DFT results

We ran the Bethe-Salpeter equation for an X-ray absorption spectrum (on r2SCAN's bands) on (SF3)(BF4) in P213 (element: S) and found that its X-ray absorption cross section at the first maximum of the sulfur K edge from the Bethe–Salpeter equation is 1.49 Mb.